- WO$_3$(001) (monoclinic phase, bare surface), ligand transfer O* + SF4 → O-SF3* + F*, which hands F to a top W atom (originally bonded to 5 O), 1.08 nm² surface cell: ωB97M-V//r2SCAN+rVV10 (remark: not checked against measurements) binding energy of the reactant on the surface before reaction (negative if bound) -0.94 eV, ΔE from the separated reactants to the product -0.16 eV, reaction energy relative to the separated reactants, at the most favorable site found -0.26 eV
- hydroxylated (101) face of α-cristobalite SiO$_2$ with 4.9 OH nm⁻² present as single silanols, band of the antisymmetric deformation of CH3 bonded to N (4 modes per cell) at the reacting site after the step O-H* + SiMe2(NMe2)2 → O-SiMe2(NMe2)* + HNMe2, cell area 1.6 nm²: r2SCAN+rVV10 (remark: such values missed their lab check in r2SCAN+rVV10; the product may have lower forms) ν̃_harm of the band's lowest-wavenumber component 1480 cm⁻¹, harmonic vibrational frequency of the band's highest mode 1509 cm⁻¹